Computed values

| crystal | space group | system | functional | result |
|---|---|---|---|---|
| CoGa2 | P4/mmm | - | BEEF-vdW | volume per atom 15.3 Å³/atom |
| HfSnS4 | C2/m | Ti substituting for Sn (Ti_Sn), 1 in 6 | rev-vdW-DF2 | computed widest gap in the density of states around E_F 0.248 eV; computed E_LUMO − E_HOMO 0.248 eV |
| silver gallium ditelluride | I-42d | Re substituting for Ga (Re_Ga), 1 in 8 | PET-OMAD-S (machine-learned potential) | ΔE_sub 3.73 eV |
| Ca2SnO4 | Pbam | P substituting for Sn, 1 in 4 | r²SCAN | ΔE_sub 2.13 eV |
| ordered Mo0.5W0.5Si3C4 | Amm2 | - | MACE-MPA-0 (machine-learned potential) | shear sound speed (polycrystalline) 4.337 km s⁻¹; Debye characteristic temperature from elastic data 639.8 K |
| (100)-oriented Ag2Al surface | C2/m | 19.8 Å film | r2SCAN+rVV10 | density of states within about 0.2 eV of the Fermi energy 0.266 states/eV per atom |
| K2Li2HfSe4 | C2/m | (010) surface, 4.0 Å film | r²SCAN | ionisation energy 4.94 eV |
| Ba4Sc2TaSnO12 | I4/mmm | - | vdW-DF3-opt1 | computed energy band gap 0.00 eV |
| AuCu2In4 | C2/m | (100) surface, 10.7 Å film | HSE | vacuum work function 4.17 eV |
| chalcopyrite zinc germanium diphosphide | I-42d | Co substituting for Zn (Co_Zn), 1 in 8 | r²SCAN | ΔE_sub 0.72 eV |
| (110)-oriented Ti2TaSn surface | P4/mmm | 9.6 Å film | GGA-PBEsol | density of states within about 0.2 eV of the Fermi energy 1.084 states/eV per atom |
| TiCu3Ag5 | Imm2 | - | r²SCAN | computed energy band gap 0.00 eV |